First-principles data

Calculations on α-calcium with GGA-PBEsol (remark: doubtful: the average over energy may be far from the value at the Fermi level itself, and can even change the other way) yield a density of states within about 0.2 eV of the Fermi level of 1.290 states/eV per atom.